Simulation summary

- (100)-oriented tetragonal Fe2As surface, 9.2 Å slab: r²SCAN+rVV10 density of states N(E) averaged over approximately E_F ± 0.2 eV 0.741 states/eV per atom, spin polarisation near the Fermi level -47.18 %, highest spin moment of any atom 2.928 μB